DFT results

Ga2NiBa (space group R-3m, No. 166) was studied in SevenNet-0 (machine-learned potential), where its atomic volume equals 23.4 Å3/atom.

Ge3Si6C (space group R3m) was studied in GGA-PBEsol, where its atomic volume equals 18.8 Å3/atom.

Bi2Cu2O2SSe (space group P4mm, No. 99) was studied in r²SCAN+rVV10, where its atomic volume equals 16.4 Å3/atom.

D019 PtCo3 (space group P63/mmc, No. 194) was studied in CHGNet 0.3.0 (machine-learned potential), where its atomic volume equals 12.2 Å3/atom.